Simulation summary

At the DFT (r2SCAN) level, B-site Cl in barium boride (BaB6) (Pm-3m) (2.08% Cl) (remark: doubtful) shows a net spin moment of the cell of 0.000 μB.

At the r2SCAN+D3(BJ)-ATM level, Cl substituting for O (4-fold site) in BaCaCuBiO5 (P4mm) (1 in 20) (remark: doubtful) shows a net spin moment of the cell of 1.298 μB.